Simulation summary

Crystal  Space group  System  Method  Result  observed
Ge5Se4Te  C2/m  -  DFT (PBEsol)  E$_{f}$ -0.2 eV atom⁻¹  -
MgO$_{2}$Zn  R$\bar{3}$m  [0001] axis strained uniaxially by -2%  rigid-ion Morse (force field)  volume per atom 9 Å³/atom  -
CoMo  P4/mmm  -  DFT-LDA  DOS near E$_{F}$ (about ±0.2 eV) 0.920 states/eV per atom; spin polarisation in the vicinity of the Fermi level -38.26 %; largest on-site spin moment 1.718 μ_B  -
C15 Al$_{2}$Sc  -  -  r2SCAN meta-GGA  a-axis length 7.556 angstrom; crystallographic density D$_{x}$ 3.046 g/cm³; average nearest-neighbor distance 2.825 angstrom  a = 7.579 Å (MgCu2 type), density = 3.017 g/cm³ (X-ray density)